Computed values

Compound	System	Theory	Remark	Result
surface-fluorinated monoclinic HfO$_2$($\bar{1}$11) (F coverage: 18.3 atoms/nm²)	reaction Hf* + 4 F* + 2 Ga(NMe2)3(g) → Hf vacancy + HfF2(NMe2)2(g) + 2 GaF(NMe2)2(g) at a top Hf atom (originally bonded to already come out onto the surface, 6.3 Å from its site, and has 6 F), after surface restructuring, in a cell of 1.31 nm²	r2SCAN+rVV10	this method missed its lab check on which materials etch; the surface has many rebuilt forms, and lower ones may exist; the surface is metastable, as it has a lower form	overall reaction energy, normalized per atom removed 3.64 eV
SiFI₂/C54-TiSi₂(131) (Si/Ti-terminated, axis convention a < b < c)	-	r2SCAN+rVV10//rev-vdW-DF2	the same calculation in rev-vdW-DF2 missed its lab check	energy of formation from HF(g), SiH$_4$(g), HI(g) and H$_2$(g) -5.19 eV